Calculated properties

Rh2ZnGe (rhodium zinc germanide) (P4/mmm) by SevenNet-l3i5 (machine-learned potential) → ΔH_f -0.44 eV/atom
Ga2CuAsTe2 (I-4m2), (100) face, 6.2 Å film by r²SCAN → specific surface energy 0.53 J m-2
ScHfTe4 (scandium hafnium telluride) (P2/m), atomically thin sheet, 1 layer by HSE12 → electronic density of states near the Fermi level (within about 0.2 eV) 0.219 states/eV per atom
Ta2Nb4MoC7 (R-3m), B substituting for C (site 2 of 4), 4.76% B by PBEsol → electronic density of states near the Fermi level (within about 0.4 eV) 0.383 states/eV per atom
Cu4GaTe5 (copper gallium telluride) (R3m) by PBEsol → mean atomic volume 25.2 Å³/atom
Ca-Ag-Ga compound CaAg2Ga (Pnma) by LDA → electronic density of states near the Fermi level (within about 0.4 eV) 0.370 states/eV per atom
Ca-Pd-Sn compound Ca2Pd6Sn (P-3m1), (0001) face, 11.9 Å film by LDA → work function φ 5.02 eV
beta-strontium orthosilicate, substitutional Rh impurity at the Sr site (Rh_Sr) (17-fold site), 1 in 8 by r²SCAN → net spin magnetisation per cell 3 μB, maximum local spin moment 2.098 μB
HfTi3CrN4 (hafnium titanium chromium nitride) (Cm) by HSE03 → electronic density of states near the Fermi level (within about 0.4 eV) 0.344 states/eV per atom, spin polarization P close to the Fermi level -20.28 %, maximum local spin moment 2.480 μB
cadmium sulphide (Pmmn), (010) face, 12.7 Å film by HSEsol+SOC → ionization energy 6.53 eV [measured: CdS (phase not stated): ionisation energy = 7.26 eV (photothreshold)]
Ba3CaRu2O9 (P63/mmc) by GW (G0W0 from r2SCAN) (remark: not the ground state; doubtful: a missing or small moment may come from starting with too little spin, or none) → calculated largest E_g near the Fermi energy 1.724 eV, calculated electronic gap between occupied and empty levels 1.724 eV
CaTiGeO5 (C2/c), Cl substituting for O (next to 1 Ge), 1 in 20 by HSE06 → calculated largest E_g near the Fermi energy 2.884 eV, calculated electronic gap between occupied and empty levels 1.696 eV, net spin magnetisation per cell 1 μB, maximum local spin moment 0.743 μB